{"formula": "fluorite-type silicon(IV) oxide", "xc": "PBE+D3(BJ)", "relative total energy (P3221 phase taken as zero) [meV/atom]": 999.9}
{"formula": "α-PbO2-type germanium(IV) oxide", "xc": "MACE-MPA-0 (machine-learned potential)", "relative total energy (P3221 phase taken as zero) [meV/atom]": 40.85}